Simulation summary

Calculations on the reaction CCCHCHCCC* → CCHCHCC* + C2* on Mo(110) with RPBE//rev-vdW-DF2 (remark: not checked against measurements) yield a reaction energy (each species adsorbed separately) of -0.58 eV.

Calculations on the surface reaction Ru(CH₂CHCHCH₂)_ads → Ru(CH₂CHCHCH)_ads + H_ads on Ru(0001) with 11.8 × 10¹⁴ cm⁻² of preadsorbed O (lateral cell area: 1.02 nm²) with rev-vdW-DF2 (remark: this method puts whole depositions too far uphill) yield a reaction energy (each species adsorbed separately) of 0.83 eV.